DFT results

compound, case, method, remark, kinetic energy of the impinging particle at a simulation time of 1.3 fs [eV], kinetic energy of the impinging particle at a simulation time of 8.8 fs [eV], kinetic energy of the impinging particle at a simulation time of 16.3 fs [eV], kinetic energy of the impinging particle at a simulation time of 23.8 fs [eV], kinetic energy of the impinging particle at a simulation time of 32.8 fs [eV], kinetic energy of the impinging particle at a simulation time of 44.8 fs [eV]
CH₃-functionalized amorphous SiO₂ (4.1 Si-CH₃ per nm²), "one impact of a neutral 15 eV Ar atom, normal incidence, aimed 0.1 Å from the highest Si atom, on a line passing 1.28 Å from H 1.7 Å above the top and 1.40 Å from C 0.8 Å above the top, slab at 0 K, depth measured below the host's highest atom, negative above it", r²SCAN molecular dynamics, "the total energy wasn't well conserved; one trajectory, not a mean; a learned potential made the glass", 15.00, 14.93, 14.42, 12.86, 9.79, 3.07